Simulation summary

r2SCAN ΔSCF on r2SCAN+rVV10 geometries gives a C atom (in C14H18Ru; bonded to 3 C and Ru) of reacted Ru(EtCp)2 (rearranged) on pristine Ru(0001) (0.99 nm⁻² coverage) (remark: not checked against measurements; other products may be lower; a charge-transfer final state, so the main line may lie higher) a core-level C 1s binding-energy shift (relative to C bonded to 3 C and Ru in gaseous Ru(EtCp)2, after adding the adsorbate-free surface's work function) of -0.24 eV and a final-state (screening) part of the C 1s shift (relative to C bonded to 3 C and Ru in gaseous Ru(EtCp)2, after adding the adsorbate-free surface's work function) of -2.00 eV.

rev-vdW-DF2 predicts that the band of the bend of OH bonded to Si (mixed with the Si-O stretch of OH bonded to Si; umbrella of SiH3 bonded to O; the 2nd highest in wavenumber of 3 such; one mode per cell) at the reacting site after the step O-H* + SiH3(NiPr2) → O-SiH3* + HNiPr2 on amorphous SiO2 with a surface OH density of 4.1 nm⁻² (computational cell 1.5 nm² in area) (remark: not checked against measurements; one small patch, and a learned potential made the glass; the product may have lower forms) has an integrated IR absorption intensity per cell, polarised along the surface normal of 160 km/mol.

HSE06 + one-dimensional multiphonon theory predicts that the C–Al complex (CSi–AlSi) in β-silicon nitride (spin state with total moment 1 μB for defect charge -2 and 0 μB for defect charge -3) (remark: the pair isn't bound at some charges; the repulsion is overstated; such values missed their lab check badly, and real capture can be far faster) has an electron capture cross-section σn at 300 K via direct multiphonon emission, defect charge q = -2 before capture of 1.2e-20 cm², an electron capture cross-section σn at 150 K via direct multiphonon emission, defect charge q = -2 before capture of 1.6e-22 cm², an electron capture cross-section σn at 450 K via direct multiphonon emission, defect charge q = -2 before capture of 1.1e-19 cm², an electron trapping coefficient at 300 K via direct multiphonon emission, trap charge state -2 prior to capture of 1.7e-13 cm³/s and an apparent activation energy for thermally activated electron capture, from σn(T) near 300 K, capture at charge -2 of 0.15 eV.

r2SCAN molecular dynamics gives the recoil ejection of HfCl3 from the surface of amorphous HfO2 slab, bare before O was replaced by 2 Cl at 5.0 per nm² (2.429 eV recoil of HfCl3 as a whole along the outward surface normal, with 1 Hf-O and 2 Hf-Cl bonds to the surface and Hf 1.94 Å below the highest atom, 1.19 nm² cell, 0 K, single trajectory) (remark: may be off, as the trajectory didn't conserve energy well; a learned potential made the glass) an ejection angle from the surface normal as the HfCl4 clears the surface of 47 degrees, a parallel kinetic energy E∥ of HfCl4 on clearing the surface of 0.20 eV, a rotational and vibrational kinetic energy of HfCl4 on leaving the surface of 0.15 eV, an E_kin of the slab at the instant the ejected HfCl4 clears the surface of 0.30 eV and a maximum atomic displacement in the slab as the HfCl4 clears the surface of 0.65 angstrom.

LAK on r2SCAN geometries gives an In atom (neighbours O at 2.09, 2.09, 2.12, 2.25, 2.37 and 2.63 Å; nearest metal Zn at 3.10 Å; 4.82 Å from the defect) at an O vacancy with one H 2.2 Å away (charge 0; as H on metal; the missing O was bonded to 2 In and 1 Ga; the metals nearest to the vacant site are In at 1.7 Å, Ga at 1.9 Å, In at 2.9 Å, Zn at 3.2 Å and In at 3.4 Å) in amorphous indium gallium zinc oxide with an atomic ratio of In:Ga:Zn = 3:1:1 (remark: not checked against measurements; a learned potential made the glass; it may ionize in a larger cell; the isotropic part lacks core polarization; this form is never the stable one in HSE06) a ¹¹⁵In isotropic hyperfine coupling constant of 156 MHz, a smallest-magnitude principal value of the ¹¹⁵In hyperfine tensor of 153 MHz, a principal ¹¹⁵In hyperfine coupling constant of intermediate magnitude of 154 MHz and a largest-magnitude principal value of the ¹¹⁵In hyperfine tensor of 161 MHz.

PBEsol on r2SCAN geometries gives vacancy-assisted Ge migration in platinum dialuminide (PtAl2) (Fm-3m) (on the Al sublattice, in a pair with one Al vacancy) (remark: not checked against measurements; activation energies built on it missed their lab check) a migration barrier in all three dimensions of 1.20 eV and a peak energy of the highest impurity–vacancy exchange step, measured from the most strongly bound impurity–vacancy pair of 1.20 eV.

r2SCAN ΔSCF on r2SCAN+rVV10 geometries gives a Ti atom (in Cl3Ti; bonded to 3 Cl, and to 2 Co of the surface) of the adsorbed product of the step TiCl4 → TiCl3* + Cl* on pristine Co(0001) (1.19 nm⁻² coverage) (remark: its lab check passed, but had no case like this; its calibration, in a metal, may not carry over; the product may have lower forms; about the mean of a spin-split line; less sure for a transition metal in a compound) an EB(Ti 2p3/2) (EF = 0, calibrated to one experimental line) of 454.44 eV.

hybrid DFT (HSE06) predicts that the Sc–Sc complex (ScSi–ScSi) in 4H-silicon carbide (kk configuration on Si sites, total magnetic moment 0 μ_B for q = 0 and 1 μ_B for q = -1, metastable configuration for q = -1) (remark: the spin is unsure; may be a broken-symmetry spin state; from an extrapolated curve; such barriers missed their lab check, and real ones can be far lower) has a classical hole capture barrier at charge -1 from the configuration coordinate diagram of 0.04 eV.

PBEsol ΔSCF on r2SCAN+rVV10 geometries gives a surface Ti atom (bonded to 12 Ti, and to Hf of the adsorbate; 0.6 Å below the adsorbate-free surface's top heavy atom) beside reacted HfCl4 (split into Cl2Hf (on Ti) and 2 × Cl (on Ti)) on pristine Ti(0001) (0.84 nm⁻² coverage) (remark: its lab check passed, but had no case like this; other products may be lower) an EB(Ti 2p3/2) (EF = 0, calibrated to one experimental line) of 453.01 eV and a Ti 2p3/2 CLS relative to the substrate component of -0.72 eV.

r2SCAN+rVV10 predicts that H_1 on Mo(100) (remark: this method missed its lab check on barriers; the search for paths was incomplete; the slab's magnetism may be an artefact) has a hopping diffusion barrier E_hop along the lowest-barrier direction of 0.264 eV and a hopping diffusion barrier E_hop along the next-easiest direction after the easiest of 0.264 eV.

hybrid DFT (HSE06) gives N at the O position (NO) in alpha-alumina (R-3c) (spin state with total moment 0 μB for defect charge +3 and 1 μB for defect charge +2) (remark: it has rearranged away from the named sites; a lower electronic state was found; from an extrapolated curve; such barriers missed their lab check, and real ones can be far lower) a ΔEb for electron capture, q = +3 (classical, from potential energy curves along the configuration coordinate) of 0.39 eV.

DD-PBE0 on HSE06 geometries gives the Li–Be complex (LiAl–BeAl) in aluminum nitride (AlN) (charge -1, spin 1, about C1 symmetry, nucleus: Be with 4 N at 1.78 to 1.84 Å, part of the defect, 1.78 Å from the atom with the most spin) an isotropic part of the beryllium-9 hyperfine coupling tensor of 2.08 MHz, an axial component b of the beryllium-9 hyperfine tensor (A∥ = A_iso + 2b) of -0.53 MHz, a ⁹Be quadrupole coupling constant of 0.23 MHz and a Voronoi spin population of the atom of -0.006 electrons.

r2SCAN on r2SCAN+rVV10 geometries predicts that an O atom (bonded to C, and to Ir of the surface) of intact adsorbed EtCOOH on Ir(111) with one fcc-bound O atom per four top-layer Ir atoms (2×2 periodicity) (0.98 nm⁻² coverage) (remark: at best metastable, as a reacted form is lower) has an atoms-in-molecules (AIM) charge on O in the ground state of -1.17 e, a final-state partial charge on O from Bader analysis, including the charge of the core hole of -0.72 e and a Bader electrons gained by the adsorbate upon core-hole creation (overestimates the charge transfer) of 0.48.

DFT (r2SCAN) gives a Zn atom (bonded to 4 O; 3.46 Å from the defect) at an O vacancy (charge 0; the missing O was bonded to 2 Ga and 1 Zn; nearest metals Ga at 1.5 Å, Ga at 1.6 Å, Zn at 2.4 Å, Ga at 3.3 Å and Zn at 3.5 Å) in amorphous indium gallium zinc oxide with an atomic ratio of In:Ga:Zn = 1:3:6 (remark: such values missed their lab check; a learned potential made the glass) a nuclear quadrupole coupling constant C_Q of ⁶⁷Zn of 26.3 MHz and an EFG asymmetry parameter η of 0.88.

DFT (r2SCAN) predicts that AlSb (F-43m) with O replacing 3.12% of the Sb atoms (5.4×10²⁰ cm⁻³) (periodic charge-neutral dopants, lattice of the undoped crystal from vdW-corrected r2SCAN (rVV10), site point group 3m, no spin-orbit coupling) (remark: not checked against measurements; other states lie between the host-like edges) has a calculated gap between occupied and unoccupied bands of the doped supercell at the sampled k-points of 0.177 eV.

CCSD(T)//ωB97X-D3(BJ) gives the gas-phase dissociative electron attachment e⁻ + SiPhCl3 → SiPhCl2⁻ + Cl (remark: not checked against measurements) a 0 K thermochemical threshold energy of 2.35 eV.

RPBE//r2SCAN+rVV10 predicts that the etch step (*Si)SiF3 + F2(g) → *SiF + SiF4(g) (F2 breaking the last Si-Si back bond; once the site has reacted with 2 F2) on Si(110), with one F on each top Si atom (1.25 nm² cell) (remark: not checked against measurements; may include the relief of strain in an etched pit) has a ΔE (separated reactants → separated products) of -9.61 eV.

rev-vdW-DF2 gives the reaction HfHCpN* → HfHN* + (Cp)* on Hf/N-terminated HfN(100) (remark: this method puts whole depositions too far uphill) a reaction energy with each species adsorbed separately of 0.95 eV.

LDA on r2SCAN+rVV10 geometries predicts that a free-standing (101) film of 6 cation layers cut from tetragonal (P42/nmc) ZrO2 (indexed on a 3.6 × 3.6 × 5.2 Å cell, 1×2 cell, bare, doped with 1 Si for Zr per 91 Å² cell, dopants in the middle layers) (remark: not checked against measurements) has an E_sol (α-cristobalite in, m-ZrO2 out) of 0.734 eV per Si and a size of the change in the vacuum-level discontinuity caused by doping of 0.01 eV.

ωB97M-V/SMD//B3LYP-D4 with no outer waters predicts that the aqueous conversion of [Fe(C2H3O2)3(H2O)3] (octahedral, sextet, ligand bound by 3 carboxyl O) to [Fe(C2H3O2)3(H2O)] (octahedral, sextet, ligand bound by 5 carboxyl O) (balanced by liquid water; ligand, in any protonation state: acetate) (remark: not checked against measurements) has a standard Gibbs free energy change at 25 °C of -3.7 kJ/mol.

HSE06 on r2SCAN geometries predicts that an O atom (bonded to 1 In, 2 Ga and 1 Zn; to 1 In, 1 Ga and 1 Zn without the defect; 3.60 Å from the defect) at an O vacancy holding two H (charge +2; as one H on metal and a hydroxyl; the missing O was bonded to 2 Ga and 2 Zn; nearest metals Zn at 1.5 Å, Ga at 1.9 Å, Zn at 2.2 Å, Ga at 2.3 Å and Ga at 3.3 Å) in amorphous In-Ga-Zn oxide (In:Ga:Zn = 1:3:2) (remark: such values missed their lab check; a learned potential made the glass) has an oxygen-17 quadrupolar coupling C_Q of -2.39 MHz.

DFT (r2SCAN) predicts that Fe interstitial migration in Nb4N3 (I4/mmm) (remark: not checked against measurements) has a migration barrier in all three dimensions of 2.89 eV and a solution energy at the highest saddle point, relative to bulk Fe of 6.52 eV.

hybrid DFT (HSE06) predicts that the vacancy–Zn complex (VAs–ZnGa) in gallium arsenide (GaAs) (charge -1, spin 1/2, about Cs symmetry, nucleus: Zn with 3 As at 2.39 to 2.40 Å, part of the defect, 4.12 Å from the atom with the most spin) (remark: this charge is never the stable one; the isotropic part lacks core polarization) has an isotropic hyperfine coupling constant of ⁶⁷Zn of -0.63 MHz and a b(⁶⁷Zn) (hyperfine convention A∥ = a + 2b) of 0.06 MHz.

LAK on r2SCAN geometries gives InSb (F-43m) with Be replacing 1.56% of the In atoms (2.3×10²⁰ cm⁻³) (ordered doping with neutral centers, lattice parameters constrained to undoped r2SCAN+rVV10 values, excluding spin-orbit coupling) (remark: not checked against measurements) a carrier group velocity at the Fermi surface divided by that of the pristine host band, corrected for the array's zone folding of 0.99, a spectral weight of the band crossing EF after unfolding of 99 %, a Be-derived fraction of the band at the Fermi level EF of 0.2 % and a band weight on replaced host atom (undoped, at FS) of 0.3 %.